Simulation summary

| Formula | Space group | System | Theory | Remark | Result |
|---|---|---|---|---|---|
| Mn6ZnGeC2 | P4/mmm, no. 123 | under uniaxial strain of +1.5% in the [001] direction | AM05 | - | electronic density of states near the Fermi level (within about 0.2 eV) 0.769 states/eV per atom; spin polarization near the Fermi level -32.99 %; highest spin magnetic moment among all atomic sites 1.915 Bohr magnetons |
| BiSbSe2Te | - | sheet | DFT-LDA | - | ionization energy 5.90 eV |
| AuHg3 | Pm-3m | - | LAK | - | electronic density of states near the Fermi level (within about 0.2 eV) 0.373 states/eV per atom |
| Ti2NbMoS8 | C2/m | - | LAK | - | electronic density of states near the Fermi level (within about 0.4 eV) 0.436 states/eV per atom |
| AlBN2 | P3m1, no. 156 | - | DFT (PBE) | - | ΘD (elastic) 1076 K |
| Ge3C | P21/m | - | vdW-DF-cx | - | electronic density of states near the Fermi level (within about 0.2 eV) 0.174 states/eV per atom |
| Li4MnCo3O8 | R-3m, no. 166 | -2% equibiaxial strain in (0001) | DFT (PBEsol) | doubtful | electronic density of states near the Fermi level (within about 0.4 eV) 0.295 states/eV per atom |
| Ca2FeNbO6 | Pmm2 | - | PET-OMat-S (machine-learned potential) | - | wavenumber of the lowest-lying optical phonon at the Brillouin zone centre (negative if imaginary) 61.82 cm^-1 |
| Tl2La2Sb2O | Imm2 | - | DFT (PBE) | - | density 7.697 g/cm³; average nearest-neighbour interatomic distance 2.735 Å; cell length a 4.679 Å; b 4.972 Å; c-axis length 17.55 Å; mean first-shell distance at the Tl site 3.443 Å |
| Sr2CaWO6 | Pmmn | - | DFT (PBEsol) | - | formation energy per atom -2.84 eV per atom |
| Nb4VC2N3 | P-6m2, no. 187 | - | PET-MAD-S 1.6 (machine-learned potential) | without LO-TO splitting | highest-frequency Γ mode without LO–TO splitting 710 cm^-1 |
| MgAl2S2Se2 | C2, no. 5 | - | DFT (PBEsol) | - | atomic volume 23.3 Å^3/atom |
| In2AlSb3 | C222, no. 21 | - | DFT (r2SCAN) | - | total energy with respect to the I-4m2-ordered phase -2.808 meV atom⁻¹ |
| hcp Mg | P63/mmc | at 1 GPa | DFT (r2SCAN) | - | electronic density of states near the Fermi level (within about 0.2 eV) 0.378 states/eV per atom; free-carrier plasma energy averaged over all directions 7.393 eV; ωp (basal plane) 7.168 eV; unscreened plasma frequency along c 7.824 eV; ρ0λ averaged over transport directions 10.39 10⁻¹⁶ Ω m²; basal-plane ρλ 10.86 10⁻¹⁶ Ω m² |
| Sr2ZrTiO6 | Fm-3m, no. 225 | under uniaxial strain of -2% in the [001] direction | DFT (PBE) | - | calculated minimum direct band gap 2.375 eV |
| TaWS4 | P-6m2, no. 187 | - | rev-vdW-DF2 | - | electronic density of states near the Fermi level (within about 0.2 eV) 0.410 states/eV per atom |